When Mg14 Mn1 Zn1 in Amm2, orthorhombic is calculated with r²SCAN, the saturation magnetization is 0.14 T and the spin polarisation at the Fermi level is -14 %.